Computed values

| compound | system | method | remark | result |
|---|---|---|---|---|
| vacant oxygen site near the boundary between the HfO2 overlayer and gallium-terminated GaAs(001) | 2.3 Å into the amorphous HfO2 from interface 2, the lower cation-terminated (001) face of GaAs against HfO2, at a site bonded to 3 Hf | HISS | one site in one model; one charge is only metastable; the defect moves or rebonds away from this site; not converged with the cell's size; a lower structure may be missing; the same calculation in HSE06 missed its lab check | transition level above valence band of GaAs (+2/0) 2.61 eV |
| vacancy on an As site with F incorporated, near the interface of Al2O3 on GaAs(001) with Ga termination | interface 1 (cation-terminated upper (001) face of GaAs under Al2O3), 1.7 Å into GaAs | HISS | one site in one model; includes a wider rearrangement of the stack; its depth differs with its charge; the same calculation in HSE06 missed its lab check | transition level above valence band of GaAs (+2/0) 0.42 eV; transition level above valence band of GaAs (0/-2) 1.41 eV |